1. amorphous In-Zn oxide (In:Zn = 1:2), O atom (of those within 4 Å) whose 1s level changes most at an O vacancy holding one H (charge -1; with two electrons trapped on metals): HSE06 ΔSCF on r2SCAN geometries (remark: not checked against measurements; a learned potential made the glass; without the cell's charged background, about 0.2 eV higher per unit of positive charge; most sites may ionize in a larger cell; most sites are probably less stable than at charge +1) O 1s core-level shift (CLS) averaged over 4 sites and referenced to the mean O binding energy in the defect-free film -0.10 eV, O 1s binding energy minus its mean over O atoms in the defect-free film, lowest of 4 sites -1.13 eV, O 1s core-level shift (CLS) from the mean O 1s BE of the defect-free film, maximum across 4 sites 0.37 eV
2. adsorbed Cl atom on the Si-terminated tetragonal MoSi2(112) surface precovered with 7.3 Si atoms/nm², cell cross-section 1.24 nm^2: optB88-vdW//rev-vdW-DF2 (remark: the same calculation in rev-vdW-DF2 missed its lab check on clean surfaces; the surface itself rearranges; the layer rearranges into a lower form than its reference; the search may have missed a lower arrangement of the layer) ΔE_ads (negative for stable adsorption) -3.57 eV, adsorption energy difference from the bare surface (positive if weaker) 0.20 eV
3. zinc-blende SiC, Fe substitutional on Si (FeSi), lowest-energy structure taken separately for each charge: r2SCAN (remark: the spin is unsure; not checked against measurements) min eig(P_ij), elastic dipole tensor, q = +1, E_F − E_VBM = 0 (positive for expansion) -0.4 eV, elastic dipole tensor, middle principal component, q = +1, E_F at VBM, positive if the defect expands the lattice -0.4 eV, largest elastic dipole eigenvalue at charge +1, Fermi energy at the valence-band maximum (positive if the lattice expands) 1.2 eV
4. CHCHC on Ru(0001) with 11.8 preadsorbed O atoms per nm², cell cross-section 1.02 nm^2: rev-vdW-DF2 (remark: the layer rearranges into a higher form than its reference, and a lower one may exist) net Bader charge of the adsorbate -0.47 e, change in surface work function after adsorption -0.62 eV, highest harmonic vibrational frequency of the adsorbate 3049 cm^-1
5. Nb(CH2) adsorbed on Si-terminated NbSi2(10-12): optB88-vdW//rev-vdW-DF2 (remark: the same calculation in rev-vdW-DF2 missed its lab check) energy of formation from Nb(s), CH4(g) and H2(g) 0.79 eV
6. Pt2Al in Pmma, r2SCAN structure, axes b < c < a: r2SCAN G/A (ballistic) across (001) 0.117 ×10¹⁵ S/m², G/A (ballistic) across (100) 0.146 ×10¹⁵ S/m², G/A (ballistic) across (010) 0.162 ×10¹⁵ S/m², G/A (ballistic) across (110) 0.165 ×10¹⁵ S/m², G/A (ballistic) across (101) 0.122 ×10¹⁵ S/m², G/A (ballistic) across (011) 0.155 ×10¹⁵ S/m²
7. AlMe2Cl adsorbed on W(110), with half a layer of O in threefold hollows (2×1), coverage 0.88 per nm², intact: rev-vdW-DF2 (remark: not checked against measurements; counts from the monomer, though the vapour can be largely dimers; at best metastable, as a reacted form is lower in r2SCAN+rVV10) binding energy to the surface (negative if bound) -1.66 eV
8. amorphous InGaZnO4 (cooled at 3 K/ps), Zn atom (neighbours O at 1.96, 2.02 and 2.03 Å; H at 1.61 Å; nearest metal Zn at 2.65 Å; 1.61 Å from the defect) at an O vacancy holding one H (charge -1; as H on metal; the missing O was bonded to 2 In, 1 Ga and 1 Zn; nearest metals In at 1.3 Å, In at 2.1 Å, Ga at 2.3 Å, Zn at 2.7 Å and Ga at 3.4 Å): r2SCAN (remark: not checked against measurements; a learned potential made the glass; metals trap two of the electrons, and in HSE06 such forms are almost never as stable as charge +1; without the cell's charged background, about 0.2 eV higher per unit of positive charge; with the core hole its sign may differ) initial-state ΔBE(Zn 1s) vs. the Zn mean in the defect-free film 0.63 eV, initial-state chemical shift of the Zn 1s XPS binding energy from the same atom's defect-free value 0.53 eV
9. RhSi in P213, cubic, silicon antisite on the rhodium site paired with rhodium interstitial, lowest-energy structure identified: r2SCAN + dilute-defect thermodynamics (remark: not checked against measurements) apparent activation energy of defect formation at 300 °C in the perfectly stoichiometric compound 4.91 eV, effective defect formation energy E_f,eff from the local Arrhenius slope of concentration at 300 °C, off-stoichiometric with 0.2 at.% excess Rh 5.99 eV, effective defect formation energy E_f,eff from the local Arrhenius slope of concentration at 300 °C, off-stoichiometric with 0.2 at.% excess Si 3.77 eV
10. amorphous In-Ga-Zn oxide (In:Ga:Zn = 2:1:2), O atom (bonded to 2 In and 2 Zn at 1.90 to 2.29 Å), defect-free, quenched sample 1: r2SCAN with semicore states (remark: such values missed their lab check; a learned potential made the glass) oxygen-17 quadrupolar coupling C_Q 2.05 MHz
11. the gas-phase protolysis Pt(CH3)2(cod) + N2H4 → Pt(NH2NH)(CH3)(cod) + CH4, cod: 1,5-cyclooctadiene: ωB97X-D3(BJ) length of the reacting Pt–C bond in the first reactant 2.06 angstrom, Mayer's bond order for the reacting platinum-carbon bond in the first-listed reactant 0.93, Hirshfeld charge of Pt in the first reactant 0.36 e, length of the reacting H–N bond in the second reactant 1.02 angstrom, Mayer's bond order for the reacting hydrogen-nitrogen bond in the second-listed reactant 0.99
12. H abstraction from Si2H6* forming SiH3SiH2* and H* on Rh(111) functionalized with 1.9 acac per nm², 1.57 nm² cell, acac: acetylacetonate: harmonic transition-state theory on optB88-vdW//rev-vdW-DF2 (remark: the same calculation in rev-vdW-DF2 missed its lab check on clean surfaces' barriers; any barrier to entering the layer is left out; the saddle is mainly another motion than the bond's breaking) common logarithm of the reaction probability per surface collision from the gas phase at 300 °C, layer blocking not included -5.1
13. LuCd3 in Cmcm, orthorhombic, r2SCAN-optimized geometry with lattice parameters c < a < b: LAK + Boltzmann transport with a constant mean free path (remark: the same calculation in r2SCAN missed its lab check; the mean Hall coefficient's sign depends on the scattering that is assumed) ordinary Hall coefficient R_0 at 295 K in a weak field parallel to a (negative for electron-like carriers) -0.849 ×10⁻¹⁰ m³/C, ordinary Hall effect (OHE) coefficient in a weak b-axis magnetic field at 295 K (negative for electrons) 0.456 ×10⁻¹⁰ m³/C, ordinary Hall coefficient R_0 in the low-field limit (T = 295 K, H ∥ c, negative for electrons) 1.49 ×10⁻¹⁰ m³/C, direction-averaged ordinary low-field Hall coefficient R_H at 295 K (negative for electrons) 0.366 ×10⁻¹⁰ m³/C
14. GaCl3 adsorbate on the (101) surface of α-cristobalite SiO2 with a single silanol coverage of 4.9 per nm², molecular adsorption, coverage 0.61 nm⁻²: r2SCAN+rVV10 shortest Ga-O bond length between adsorbate and surface 2.00 angstrom, shortest H-bond distance r(H···Cl), surface O-H donor 2.26 angstrom, maximum adsorption-induced Ga–Cl bond length change 0.059 angstrom
15. AlN in P63mc, hexagonal, ordered Sc-for-Al substitution (1 per 6 Al sites), wurtzite phase, neutral Al5ScN6 cell with P31m symmetry, sheared on the (10-10) plane in the [-12-10] direction, all other stresses relaxed to zero: r2SCAN true stress in shear at 1.4% strain 1.47 GPa, true stress in shear at 3.5% strain 3.64 GPa, true stress in shear at 7% strain 7.02 GPa, true stress in shear at 10.5% strain 9.95 GPa, true stress in shear at 14% strain 12.3 GPa, true stress in shear at 17.5% strain 13.9 GPa
16. O substituting for Se in free-standing monolayer 1T-HfSe2: HSE06 lowest-energy charge state for a mid-gap Fermi level 0.00 e, single stable charge state 0.00 e
17. gaseous SiHMe3⁺, doublet, cation of: trimethylsilane: ωB97X-D3(BJ) lowest methyl ligand spin population (Hirshfeld) 0.05, highest Hirshfeld spin population on one methyl ligand 0.69
18. baddeleyite-type HfO2, O-site vacancy (VO), charge +1, spin 1/2, on the O site with 3 Hf at a mean 2.08 Å, about C1 symmetry, nucleus: Hf with 7 O at 2.04 to 2.25 Å, 3.39 Å from the atom with the most spin: r2SCAN on HSE06 geometries (remark: hardly checked against measurements for such a metal; the orbital term is left out, and may be large; the isotropic part lacks core polarization) A_iso(¹⁷⁷Hf) 14.6 MHz, axial hyperfine constant b of hafnium-177 with A∥ = a + 2b 0.40 MHz
19. Ca–Cd pair (neutral atoms, isolated), unrestricted formalism, lowest electronic state obtained: scalar-relativistic r2SCAN ⟨S²⟩(R = 0.6 Å) 2.10, ⟨S²⟩(R = 0.7 Å) 2.01, ⟨S²⟩(R = 0.8 Å) 2.02, ⟨S²⟩(R = 0.9 Å) 2.02, ⟨S²⟩(R = 1 Å) 2.02, ⟨S²⟩(R = 1.1 Å) 2.02
20. boundary in a bicrystal of WC-type MoP twinned on (30-31): PBEsol + Landauer transport (remark: the same calculation in r2SCAN missed its lab check on pure metals' clean boundaries) AR 2.80 fΩ m², R̄ 64.0 %, area-normalized Landauer conductance 0.2286 ×10¹⁵ S/m²
21. gas-phase reaction CH2CHNCH2 → CH2CNCH2 + H: a collision-limit estimate on ωB97M(2)//PBE0-D3(BJ) with Lindemann falloff (remark: not checked against measurements) log10(k_max / s⁻¹) at 300 °C in 100 Pa N2, with k_max an upper bound on the rate constant -19.8
22. RhH* + H* → Rh* + H2* on RhAl(110) (mixed Al/Rh termination): harmonic transition-state theory on RPBE//rev-vdW-DF2 (remark: only an estimate, as no saddle converged) common logarithm of the rate constant of the forward reaction in s⁻¹ per site, at 200 °C and unit coverages -1.7, common logarithm of the rate constant of the forward reaction in s⁻¹ per site, at 300 °C and unit coverages 0.7, common logarithm of the rate constant of the forward reaction in s⁻¹ per site, at 400 °C and unit coverages 2.4, log₁₀(k_−1/s⁻¹), reverse step, per site with θ = 1 for each reacting adsorbate, T = 300 °C 4.4
23. InGaZnO4 (space group R3m) doped with 1.4×10²¹ cm⁻³ Be on 11.1% of the Zn sites, crystalline, separate Ga and Zn layers, periodic dopants (q = 0), undoped r2SCAN cell, w/o SOC: TASK on r2SCAN geometries (remark: not checked against measurements) valence-band shift ΔE_v relative to the undoped crystal, aligned at the host cores -0.076 eV, band-unfolding weight of the VBM state 83 %, Be share of the VB edge 0.1 %, dopant-induced CB edge shift (host-core reference) 0.010 eV, unfolded weight at the conduction band edge E_c 99 %, Be contribution to the conduction band minimum 0.5 %
24. SiH2Br* → SiHBr* + H* on the Si-terminated Mo3Si(110) surface: harmonic transition-state theory on rev-vdW-DF2 (remark: this method missed its lab check on barriers) log10 k_fwd (s⁻¹) at 200 °C 9.7, log10 k_fwd (s⁻¹) at 300 °C 10.3, log10 k_fwd (s⁻¹) at 400 °C 10.7, log₁₀(k_−1/s⁻¹), reverse step, per site with θ = 1 for each reacting adsorbate, T = 300 °C 11.3